DFT results

* Y₂InSn in Amm2: MS1 calculated VBM–CBM gap 0.0 eV
* KBrI₂ in P6₃/mmc: WC calculated minimum direct energy gap 1.573 eV
* CdO in P6₃mc: HSE calculated VBM–CBM gap 1.0 eV; vs experimental value: CdO (Fm-3m): optical gap = 2.5 eV (direct)
* Zr4Ti4SiGe3 in I4mm: PBEsol+DMFT calculated VBM–CBM gap 0.0 eV
* Ti₂CuHg in P4/mmm: OFR2 (remark: doubtful: the cells may be in different spin or electronic states, so their differences needn't come from the stated change) average DOS within approximately ±0.4 eV of the Fermi level 1.148 states/eV per atom, mixing energy relative to TiHg and TiCu in the P4/mmm structure 48.38 meV per atom
* Ti2Rh in I4/mmm, -1.2% biaxial strain in the (001) plane: GGA-PBEsol mean atomic volume 15 Å³/atom
* Ti₄GaN₂S in P6̄m2: MACE-MPA-0 (machine-learned potential) (remark: without LO-TO splitting) highest Γ-point phonon frequency 466 1/cm
* PbZnS₂ in Pmn2₁: r²SCAN+rVV10 longest S–X distance (X = first-shell neighbor) 3.168 Å
* YAlSe₃ in R3m: rVV10 minimum optical phonon frequency ω_min at the Γ point (imaginary modes negative) -26.00 1/cm
* Al₂TeSe in C2: r²SCAN+rVV10 (remark: doubtful: it includes the strain energy of another functional's geometry) mixing energy relative to AlTe and AlSe in the Fm3̄m structure 18.27 meV per atom
* Sc5Al3N8 in R-3m: BEEF-vdW calculated VBM–CBM gap 0.5 eV
* PdPt₅Ag₂ in P2/m: PET-OMAD-S (machine-learned potential) transverse wave speed c_T in a polycrystalline solid 1.800 km s⁻¹, Θ_D (elastic) 243.9 K
* MgSF in C2/m: r²SCAN mean distance between the S site and its first-shell neighbors 2.081 Å
* Li₂GeI₄ in C2/m: SCAN calculated VBM–CBM gap 2.3 eV
* MgV₂O₆ in C2/m, -2.4% biaxial strain in the (010) plane, other dimensions held: GLLB-SC calculated VBM–CBM gap 4.5 eV
* Lu₄CS₃ in I4/mmm: HSE calculated VBM–CBM gap 0.0 eV